Simulation summary

- amorphous SiO2 surface with an OH density of 4.1 nm⁻², reaction Ru(tmm)(CO)3 → Ru(tmm)(CO)2* + CO (Ru(tmm)(CO)3 = tricarbonyl(trimethylenemethane)ruthenium) at a full inhibitor layer of (dimethylamino)trimethylsilane (bound by SiMe3(NMe2) + H* → SiC3H9* + C2H7N; 2.8 per nm²), lateral cell area: 1.45 nm²: r²SCAN+rVV10 (remark: not checked against measurements; from a constrained structure, not a true saddle; one patch of a glass that a learned potential made; the slab has a lower form) ETS relative to the separated reactants 2.83 eV, reaction barrier from the adsorbed state 3.35 eV, ETS(inhibited) − ETS(uninhibited), each at its best site 1.79 eV
- amorphous Si3N4 with 4.3 NH2 and 4.3 NH per nm², reaction N-H* + Hf(OiPr)4 → N-Hf(OiPr)3* + iPrOH (Hf(OiPr)4 = tetraisopropoxohafnium) at a full inhibitor layer of acetic acid (bound by AcOH + NH2* → C2H3O2* + NH3; 4.3 per nm²), 1.16 nm² cell: HSE06-D3(BJ)//r²SCAN+rVV10 (remark: not checked against measurements; its edge-sharing tetrahedra may be unusually reactive; one patch of a glass that a learned potential made; the slab has a lower form) ETS relative to the separated reactants 0.81 eV, ETS(inhibited) − ETS(uninhibited), each at its best site 2.03 eV, E(adsorbed products) − E(separated reactants) 0.40 eV, reaction energy between isolated reactants and isolated products 0.20 eV
- bare W(110) slab, reaction Hf(NMe2)4 → C8H23HfN4* + H* (by C-H scission; Hf(NMe2)4 = tetrakis(dimethylamido)hafnium) at a full inhibitor layer of p-toluidine (bound by toluidine → C7H8N* + ½ H2; 2.0 per nm²), lateral cell area: 1.48 nm²: optB88-vdW//r²SCAN+rVV10 (remark: not checked against measurements; an unconfirmed saddle; the inhibitors move aside, over an unknown barrier) ETS relative to the separated reactants 0.71 eV, reaction barrier from the adsorbed state 1.83 eV, ETS(inhibited) − ETS(uninhibited), each at its best site 3.63 eV
- bare Ru(0001), reaction [C6H15O3Si]* + HfI4 → I* + [C6H15O3Si]HfI3* at a full inhibitor layer of trimethoxy(propyl)silane (bound by Si(nPr)(OMe)3 → SiC6H15O3* + ½ H2; 1.9 per nm²), 1.57 nm² cell: optB88-vdW//r²SCAN+rVV10 (remark: not checked against measurements; the top may be a constrained point on the way into the layer) ETS relative to the separated reactants -0.72 eV
- amorphous Al2O3 surface with an OH density of 7.2 nm⁻², reaction Mo(CO)6 → Mo(CO)5* + CO at a full inhibitor layer of CF3COOH (bound by CF3COOH + OH* → C2O2F3* + H2O; 3.6 per nm²), less one molecule per cell,, lateral cell area: 1.11 nm²: rev-vdW-DF2//r²SCAN+rVV10 (remark: not checked against measurements; one patch of a glass that a learned potential made; the slab has a lower form) ETS relative to the separated reactants 0.85 eV, reaction barrier from the adsorbed state 1.63 eV, E(adsorbed products) − E(separated reactants) 0.59 eV, reaction energy between isolated reactants and isolated products 0.70 eV
- amorphous HfO2 surface with an OH density of 6.7 nm⁻², reaction O-H* + HfCp(NMe2)3 → O-Hf(C5H5)(NMe2)2* + HNMe2 (HfCp(NMe2)3 = (cyclopentadienyl)tris(dimethylamido)hafnium) at a full inhibitor layer of ethanol (bound by EtOH + OH* → C2H5O* + H2O; 5.9 per nm²), less one molecule per cell,, lateral cell area: 1.19 nm²: rev-vdW-DF2//r²SCAN+rVV10 (remark: not checked against measurements; one patch of a glass that a learned potential made) ETS relative to the separated reactants 1.55 eV, reaction barrier from the adsorbed state 2.34 eV, ETS(inhibited) − ETS(uninhibited), each at its best site 2.95 eV, E(adsorbed products) − E(separated reactants) 1.57 eV, reaction energy between isolated reactants and isolated products 0.44 eV